Calculated properties

diamond cubic Si in Fd-3m, C on Si's site next to Pt on Si's site, charge -1, Cs but nearly C3v symmetry, local vibrational mode: the 2nd highest of 2 by PBEsol at r2SCAN's lattice → vibrational wavenumber in the harmonic approximation using a cell with 64 sites and a single k point 669 cm-1
bare W(110), N atom (in C5H15N2Si; bonded to 2 C and Si) of reacted SiMe2(NMe2)2 (split into C5H15N2Si (on W) and CH3 (on W)), coverage 0.88 per nm² by r2SCAN ΔSCF on r2SCAN+rVV10 geometries (remark: not checked against measurements; other products may be lower) → N 1s core-level shift relative to N bonded to 2 C and Si in gas-phase SiMe2(NMe2)2 after adding the work function of the adsorbate-free surface -0.46 eV, initial-state part of the N 1s shift (relative to N bonded to 2 C and Si in gaseous SiMe2(NMe2)2, after adding the adsorbate-free surface's work function) 1.49 eV, final-state (screening) part of the N 1s shift (relative to N bonded to 2 C and Si in gaseous SiMe2(NMe2)2, after adding the adsorbate-free surface's work function) -1.95 eV